r²SCAN predicts that a neutral O-site vacancy (V<sub>O</sub>) in Ni<sub>2</sub>Co<sub>3</sub>O<sub>8</sub> (space group C2/m, No. 12) has a change in total cell magnetization due to one vacancy of 2.31 μ_B.
HSE predicts that PdSnTe<sub>3</sub> (space group R-3m, No. 166) has a computed electronic band gap of 0.00 eV.
HSE gives Cu<sub>2</sub>Sc<sub>2</sub>O<sub>5</sub> (space group Pna2<sub>1</sub>, No. 33) (remark: the magnetic order is undecided) a max. atomic moment of 0.72 μ_B, a net magnetization of 0.00 T and a FM stabilisation energy against the most favourable competing order of 0.0 meV per magnetic atom.
r²SCAN gives a neutral Zn-site vacancy (V<sub>Zn</sub>) in ZrZn<sub>3</sub>Al<sub>2</sub> (space group P4/mmm, No. 123) (Zn-rich limit) an energy of formation of 0.64 eV.
r²SCAN predicts that Os<sub>2</sub>B<sub>3</sub> (space group P-6m2, No. 187) has a formation energy per atom of -0.26 eV/atom.
r²SCAN+rVV10 predicts that K<sub>2</sub>PdSnS<sub>4</sub> (space group I4/mcm, No. 140) has a formation energy per atom of -0.95 eV/atom.
HSE gives CsErS<sub>2</sub> (space group R-3m, No. 166) (remark: 4f levels left out) a computed electronic band gap of 3.04 eV.
r²SCAN+rVV10 predicts that NaPtGa<sub>2</sub> (space group P-3m1, No. 164) has a density of 8.27 g/cm³, an energy above the convex hull of competing phases of 14 meV per atom, a cohesive energy (E<sub>coh</sub>) of 3.82 eV/atom and a total DOS at the Fermi energy of 0.27 per eV per atom.
r²SCAN gives CeAl<sub>4</sub> (space group Imma, No. 74) a formation energy per atom of -0.35 eV/atom. When CeAl4 (phase not stated) is measured, the formation enthalpy is -39 kcal/mol (298 K).
r²SCAN gives a (2 1 0)-oriented surface of TaIr<sub>2</sub> (space group Pnma, No. 62) a specific surface energy of 2.61 J/m².
r²SCAN predicts that BaGeAs<sub>2</sub> (space group I-42d, No. 122) has a formation energy per atom of -0.71 eV/atom.
r²SCAN+rVV10 gives Al2SnSe4 (space group Cccm) a formation energy per atom of -0.83 eV/atom.